Simulation summary

Crystal & Symmetry & Case & Functional & Result \\
\hline
C & Fd-3m & As on C's site next to Be on C's site, charge 0, spin 1/2, about C3v symmetry, nucleus: C with 4 C at 1.53 to 1.56 Å, 3.73 Å from the atom with the most spin, mean of 3 alike & DD-PBE0 on HSE06 geometries & isotropic ¹³C hyperfine coupling constant 11.4 MHz; dipolar ¹³C hyperfine coupling constant T (A∥ = a_iso + 2T) 3.74 MHz; Voronoi spin population of the atom 0.028 electrons \\
3C-CSi & - & nickel atom occupying a silicon lattice site, 3C polytype, charge +1, spin 1/2, about C3v symmetry, nucleus: C with 4 Si at 1.88 to 1.89 Å, 4.72 Å from the atom with the most spin, mean of 3 alike & HSE06 & isotropic ¹³C hyperfine coupling constant 9.38 MHz; dipolar ¹³C hyperfine coupling constant T (A∥ = a_iso + 2T) 2.65 MHz; Voronoi spin population of the atom 0.023 electrons; integrated s spin density inside the atomic PAW sphere 0.002 electrons; site-projected net spin of p character (PAW sphere) 0.013 electrons \\